Computed values

According to LDA (VWN), the (100) facet of tetragonal Al3IrLa in I4mm (6.4 Å slab) has a density of states within about 0.2 eV of the Fermi level of 0.715 states/eV per atom.

At the r2SCAN+rVV10 level, monoclinic Ge3O4Zn in Pm shows a volume of 14.8 Å³/atom.

According to r2SCAN, the (100) facet of orthorhombic MgPb2S3 in Immm (7.9 Å slab) has an ionization energy of 4.84 eV.

At the PBEsol level, the (100) facet of tetragonal Ga2InSn in P4/nmm (9.8 Å slab) shows a mean distance to the nearest neighbour of 2.896 Å, a distance between the film's outermost nuclei of 7.646 Å and a shortest distance between two atoms of 2.792 Å.

According to r2SCAN, an Au-for-Ag substitution in tetragonal AgBa2NRh in P4/mmm (substitution level 1/6) has a substitution energy of -1.06 eV.

According to mBEEF, the (010) surface of TiRh6Al5 in Cmmm (6.3 Å film) (remark: doubtful) has a density of states within about 0.2 eV of the Fermi level of 0.667 states/eV per atom.

According to r2SCAN, the (100) facet of monoclinic Pd3Pt2Zn2 in C2/m (8.7 Å slab) has a density of states within about 0.2 eV of the Fermi level of 0.808 states/eV per atom.

According to r2SCAN, monoclinic Al2AsIn4N5 in Cm has a volume of 15.3 Å³/atom.

According to r2SCAN+D3(BJ), monoclinic SSc8Se6Te5 in Pm has a hole mass (harmonic mean over directions) of 0.398 m_e and an energy of mixing from Sc4Se3Te3 and Sc4Se3S3 in the R-3m structure of 5.305 meV/atom.

According to PBEsol, As substituting for Ru in L12 NbRu3 in Pm-3m (1 in 24) has a density of states within about 0.4 eV of the Fermi level of 0.998 states/eV per atom.

At the PBEsol level, orthorhombic AlPd in Pnma shows a density of states within about 0.4 eV of the Fermi level of 0.408 states/eV per atom.

At the rVV10 level, a two-dimensional (2D) nanosheet of rhombohedral Cl2HLa in R3m (2 ML) shows a calculated smallest direct gap of 4.186 eV.

As measured, La3NbO7 (phase not stated) has a band gap of 3.9 eV (powder). At the r2SCAN0 level, orthorhombic La3NbO7 in C222_1 shows a calculated widest gap near the Fermi level of 5.704 eV and a calculated gap between filled and empty levels of 5.704 eV.

At the PBEsol level, the (010) facet of orthorhombic Cs2PdSb2 in Cmcm (7.5 Å slab) shows an electron affinity of 1.61 eV.

At the PBEsol+DMFT level, a Fe-for-Pd substitution in CsCl-type InPd (doped with 6.25% iron) shows a largest lasting moment of a d shell in the paramagnet of 2.068 μB and a largest instantaneous moment of a d shell of 2.377 μB.

At the r2SCAN level, a neutral Rb monovacancy in monoclinic Cl4CsK2Rb in P2/m (cell size N_atoms = 32) shows a mean outward shift of the defect site's first shell of neighbours of 0.231 Å and a largest shift of a host atom of 0.258 Å.

At the PBEsol level, a neutral As vacancy in KAsS3 in P21 (30-atom cell) shows a net spin moment of the cell of 1 μB and a largest spin moment on one atom of 0.223 μB.

According to HISS, a (001) surface slab of In2Zr (~14 Å thick) has a density of states within about 0.2 eV of the Fermi level of 0.276 states/eV per atom.

At the HISS level, tetragonal BaGeP2 in I-42d shows a calculated smallest direct gap of 1.717 eV and a hole mass (harmonic mean over directions) of 0.390 m_e.

According to r2SCAN+D3(BJ), a neutral H monovacancy (site 3 of 3) in monoclinic H3ILiN in P2_1 (cell size N_atoms = 24) (remark: doubtful: differences from other cells or methods may come from unequal k-meshes, smearings or other settings) has a largest spin moment on one atom of 0.314 μB.

At the r2SCAN level, the (110) facet of monoclinic Se4V3 in C2/m (9.6 Å slab) (remark: not the ground state) shows a work function of 5.04 eV.

According to r2SCAN, a Cl-for-F substitution in cubic Cs2F6GaRb in Fm-3m (substitution level 1/18) has a mean distance from the doped site to its nearest neighbour of 2.404 Å and a change in volume per atom of 4.815 %.

At the AM05 level, an In-for-Ga substitution (site 2 of 3) in orthorhombic AlAu3Ca2Ga4 in C222 (substitution level 1/12) shows a density of states within about 0.4 eV of the Fermi level of 0.400 states/eV per atom.

At the PBEsol level, the (010) facet of orthorhombic Ag2CuZn3 in Cmmm (12.6 Å slab) shows a work function of 4.71 eV.

At the r2SCAN+SOC level, the (001) facet of tetragonal B4BaPt4 in I4/m (3.5 Å slab) (remark: doubtful: it includes the strain energy of another functional's geometry) shows a surface energy of 1.09 J/m2.

According to r2SCAN+rVV10+SOC, the (10-10) surface of Ti3MoAl2 in P-3m1 (7.7 Å film) (remark: doubtful: it includes the strain energy of another functional's geometry) has a surface energy of 2.62 J/m2.

According to r2SCAN+SOC, the (101) facet of tetragonal AlAsZr4 in P4/mcc (6.3 Å slab) (remark: doubtful: it includes the strain energy of another functional's geometry) has a surface energy of 1.83 J/m2.

At the r2SCAN+D3(BJ) level, the (010) facet of monoclinic Li3O4Os in C2/m (4.3 Å slab) (remark: not the ground state) shows a calculated band gap of 0.00 eV.

According to r2SCAN+SOC, the (110) surface of Y3Ru2Zn in P4/mmm (4.8 Å film) has a work function of 3.20 eV.

At the r2SCAN level, a Nb-for-Ti substitution in hexagonal Sb3Ti2Zr3 in P6_3/mcm (substitution level 1/8) shows a density of states within about 0.4 eV of the Fermi level of 0.828 states/eV per atom.

At the vdW-DF3-opt1 level, Sb substituting for Ta in TaWS3Se in Cm (25% Sb) shows a density of states within about 0.4 eV of the Fermi level of 0.305 states/eV per atom.

At the PBEsol level, a Si-for-P substitution in a sheet of O8P2W (substitution level 1/6) (remark: doubtful: the cell isn't fully relaxed) shows a net spin moment of the cell of 1 μB and a largest spin moment on one atom of 0.529 μB.